Simulation summary

SrNb8O14 (space group Pbam), conduction electrons
functional: r2SCAN with spin–orbit coupling
remark: The undoped crystal's own electrons and holes change the coefficient by 10 μV/K or more up to 10¹⁹ per cm³ at 600 K and up to 10²⁰ at 900 K, and the second set's often at heavier doping and lower temperature too. Those values hang on the gap, and on giving electrons and holes the same relaxation time. r2SCAN usually makes a gap too narrow. HSE06 gives these bands a gap of 0.92 eV
Seebeck coefficient α for a doping density of 1e+18/cm³ at 900 K: -217 μV/K
Seebeck coefficient α for a doping density of 1e+19/cm³ at 900 K: -223 μV/K
Seebeck coefficient α for a doping density of 1e+20/cm³ at 900 K: -242 μV/K
Seebeck coefficient α for a doping density of 1e+21/cm³ at 900 K: -110 μV/K

tetraboron carbide (space group Cm), conduction electrons
functional: r2SCAN with spin–orbit coupling
Seebeck coefficient α for a doping density of 1e+18/cm³ at 900 K: -752 μV/K
Seebeck coefficient α for a doping density of 1e+19/cm³ at 900 K: -554 μV/K
Seebeck coefficient α for a doping density of 1e+20/cm³ at 900 K: -357 μV/K
Seebeck coefficient α for a doping density of 1e+21/cm³ at 900 K: -173 μV/K